Computed values

crystal, space group, functional, remark, result, measured
ordered Cd0.5Zn0.5GeAs2, "I-4, No. 82", HSE06, -, calculated least direct gap 0.79 eV, -
InMg2PN4, "Pmn21, No. 31", HSE06, -, calculated least direct gap 3.29 eV; density 4.39 g/cm³; energy above competing phases 26 meV/atom, -
Sn2MgO5, "C2/c, No. 15", HSE06, -, calculated least direct gap 3.92 eV; density 5.98 g/cm³; energy above competing phases 57 meV/atom, -
ordered Sc0.5Al0.5N, "Pna21, No. 33", HSE06, -, calculated least direct gap 4.33 eV, -
In4TeSe2, "Pnnm, No. 58", HSE06, -, calculated least direct gap 0.55 eV, -
GaI, Cmcm, r²SCAN+rVV10, -, calculated least direct gap 0.69 eV, -
CuGdO2, "R-3m, No. 166", HSE06, -, calculated least direct gap 3.99 eV; calculated band gap with spin-orbit coupling 3.85 eV, -
SrPb2Zn3W2O12, I41/acd, r²SCAN+U, -, calculated least direct gap 2.34 eV, -
β-HfMo2O8, C2/c, HSE06, -, calculated least direct gap 4.45 eV, -
cubic CdSe, "F-43m, No. 216", HSE06, -, calculated least direct gap 1.47 eV; density 5.48 g/cm³; energy above competing phases -432 meV/atom, "band gap = 1.7 eV (zincblende, 300 K), density = 5.674 g/cm³ (sphalerite)"
AgCsSiTe3, "P213, No. 198", HSE06, -, calculated least direct gap 2.18 eV, -
cubic double perovskite AlSr2SbO6, -, HSE06, -, calculated least direct gap 4.13 eV, -
Cs2Pd3HfTe6, R-3m, HSE06, -, calculated least direct gap 0.93 eV; calculated band gap with spin-orbit coupling 0.64 eV; density 6.13 g/cm³; energy above competing phases 47 meV/atom, -
Nb2SrO4, "Pbcm, No. 57", HSE06, -, calculated least direct gap 2.20 eV; density 6.05 g/cm³; energy above competing phases -49 meV/atom, -
ordered Hg0.5Cd0.5Te, "P-4m2, No. 115", HSE06, -, calculated least direct gap 0.72 eV; calculated band gap with spin-orbit coupling 0.42 eV, -
Cr2Al3Y3O12, "Ia-3d, No. 230", HSE06, -, calculated least direct gap 5.02 eV, -
Bi2O3, "C2/c, No. 15", r²SCANh, -, calculated least direct gap 3.91 eV; density 9.43 g/cm³, "Bi2O3 (α (bismite), P21/c): density = 9.371 g/cm³ (X-ray); Bi2O3 (β, tetragonal, P-421c): band gap = 2.58 eV"
Ru8Zn3Te19, "Pmn21, No. 31", HSE06, -, calculated least direct gap 1.24 eV, -
TaCaSrN3, "Cc, No. 9", r²SCANh, -, calculated least direct gap 3.83 eV; density 5.53 g/cm³; energy above competing phases 4 meV/atom, -
ordered Mg0.5Hg0.5S, "C2/m, No. 12", HSE06, -, calculated least direct gap 3.16 eV; density 5.16 g/cm³, -
AlGa2As3, "I-4m2, No. 119", HSE06, -, calculated least direct gap 1.70 eV; calculated band gap with spin-orbit coupling 1.59 eV; density 4.72 g/cm³; energy above competing phases 2 meV/atom, -
ZnGe7As2, I-4m2, HSE06, -, calculated least direct gap 0.16 eV, -
SnNaCl3, "R3c, No. 161", r²SCAN+rVV10, -, calculated least direct gap 3.85 eV, -
Zn2Mg4Sr3N6, "C2/m, No. 12", HSE06, -, calculated least direct gap 2.48 eV, -
Li4Al3Ge3Nb5O25, "P1, No. 1", HSE06, -, calculated least direct gap 3.45 eV, -
ordered In1.75Al0.25O3, "I41/acd, No. 142", HSE06, -, calculated least direct gap 2.65 eV, -
PF3, "Pnma, No. 62", HSEsol, -, calculated least direct gap 7.36 eV; density 1.52 g/cm³; energy above competing phases 36 meV/atom, -
SnHgAg2Te2Se2, "C2, No. 5", HSE06, -, calculated least direct gap 0.45 eV, -
BiDy6O12, "R-3, No. 148", HSE06, 4f levels left out, calculated least direct gap 1.44 eV, -
Mn3GeO8, "Pmmm, No. 47", HSE06, -, calculated least direct gap 1.73 eV; calculated band gap with spin-orbit coupling 1.69 eV; density 5.53 g/cm³; energy above competing phases 2 meV/atom, -
SnRaSeS2, "Cmcm, No. 63", HSE06+D3, -, calculated least direct gap 1.18 eV; calculated band gap with spin-orbit coupling 0.98 eV; density 6.14 g/cm³; energy above competing phases 68 meV/atom, -
GaCa4LiAs4, "P21, No. 4", HSE06, -, calculated least direct gap 1.69 eV; density 3.67 g/cm³; energy above competing phases 1 meV/atom, -